Simulation summary

* the gas-phase reaction [InH2(NEt2)]2 → 2 InH2(NEt2): a collision-limit estimate on CCSD(T)//PBE0-D3(BJ) (remark: not checked against measurements) upper-limit estimate of log10(k_∞ / s⁻¹) at T = 200 °C -2.0, upper-limit estimate of log10(k_∞ / s⁻¹) at T = 300 °C 2.0, upper-limit estimate of log10(k_∞ / s⁻¹) at T = 400 °C 4.8
* amorphous InGaZnO₄ with 6.9 OH/nm², reaction O-H* + Ru(tmm)(CO)3 → O-Ru(CO)3(tmm·H)* (Ru(tmm)(CO)3 = tricarbonyl(trimethylenemethane)ruthenium) at a full inhibitor layer of (dimethylamino)trimethylsilane (bound by SiMe3(NMe2) + H* → SiC3H9* + C2H7N; 3.4 per nm²), at a gas pressure of 10 Pa, in a 1.16 nm² simulation cell: transition-state theory on r2SCAN+rVV10 (remark: not checked against measurements; a surface atom is drawn up, over an unknown barrier; from a constrained structure, not a true saddle; one patch of a glass that a learned potential made; the slab has a lower form; with estimated vibrations) k_B T² d ln k/dT for the reaction from the adsorbed state at 250 °C 3.30 eV, log10 of the forward prefactor in s⁻¹ at 250 °C, with the adsorbed state as the initial state 12.9, log10(k/s⁻¹) from the adsorbed state at 250 °C -18.9, log10 of the reactive uptake coefficient at 250 °C -33.6